- Sn$_3$Ge$_3$Si$_2$ [No. 25], point defect As$_\text{Si}$ (next to 2 Ge and 2 Sn), 1 in every 8 substituted: r2SCAN+rVV10 (remark: doubtful) substitutional energy 0.07 eV
- In6NP5 [Pmm2], Ge substituting for In (site 4 of 4), 1 in 12: DFT (PBEsol) (remark: doubtful) substitutional energy 0.56 eV
- PdSe2 [Pa-3], Li substituting for Pd, 1 in 8: DFT (r2SCAN) substitutional energy -1.47 eV
- SC16 GaAs, point defect Cl$_\text{As}$, 1 in every 16 substituted: DFT (PBEsol) substitutional energy 0.08 eV